Simulation summary

When C20H30Cl2O2P2Pt (P-1) is calculated with r²SCAN+rVV10, the splitting of the top two valence bands is 0.13 eV.
We ran r²SCAN+U on triclinic F6MgO2V2 (P1) and found that its valence-band effective DOS at 300 K is 1.4e+21 per cm³, its separation of the two highest valence bands in the VBM spin channel is 0.12 eV and its energy offset to the valence-band maximum of the other spin channel is 2.12 eV.
When hexagonal ordered Ti2Ge0.5Si0.5C (P-6m2) is calculated with r2SCAN, the average Bader volume of Ti is 9.2 Å^3, the average Bader volume of Ge is 21.4 Å^3, the average Bader volume of Si is 20.8 Å^3 and the average Bader volume of C is 12.9 Å^3.
We ran r²SCAN+U on CaLaMnNbO6 (Pc) and found that its conduction-band effective mass along b is 3.8 mₑ, its electron effective mass m_e* at 15° from c is 4.3 mₑ and its m_n* at 15° to the bc-plane normal is 6.8 mₑ.
We ran r2SCAN on monazite-type CaSeO4 (P21/c) and found that its shear elastic modulus is 33.5 GPa, its E-modulus is 86.6 GPa, its Poisson ratio is 0.29, its volumetric mass density is 3.87 g/cc, its K is 69.4 GPa and its A^U is 0.25. Measurements on CaSeO4 (tetragonal, I41/a) find a density of 3.93 g/cm³.
When hexagonal B6VZr2 (P6/mmm) is calculated with r2SCAN, the elastic stiffness constant C11 is 585 GPa, the elastic stiffness constant C12 is 63.3 GPa, the elastic stiffness constant C13 is 119 GPa, the elastic stiffness constant C33 is 428 GPa and the elastic stiffness constant C44 is 230 GPa.
When tetragonal BiSb5Sc8 (I-4) is calculated with r2SCAN, the net magnetization is 0.21 T and the spin polarization of the density of states at the Fermi level is 48 %.
We ran r2SCAN on orthorhombic GeLuPd2 (Pnma) and found that its real part ε_1 of the complex permittivity for 633 nm light is 3.6 and its imaginary part of the dielectric function at 633 nm is 23.